Computed values

Q: What does CHGNet 0.3.0 (machine-learned potential) give for InGaPSb (Pmm2) (-1% biaxial strain in the (001) plane) (remark: doubtful: it relaxed to a cell whose proportions differ from the given one's by over 8%)?
A: The V/N is 27.2 Å3/atom.

Q: What does r2SCAN+D4 give for HgMg7Te8 (Pm) (remark: doubtful: it includes the strain energy of another functional's geometry)?
A: The formation enthalpy is -0.94 eV atom⁻¹.

Task: estimate the r2SCAN+D3(BJ) result for Hf2ZrS3Se3 (P3m1, trigonal) (-1.5% biaxial strain in the (0001) plane) (remark: doubtful: the gap is so narrow that the bands may be inverted).
Answer: hole effective mass (harmonic mean over directions) 0.265 m₀

Q: What does PBEsol give for Li16Ta2N8O (R-3, rhombohedral)?
A: The V/N is 9.7 Å3/atom.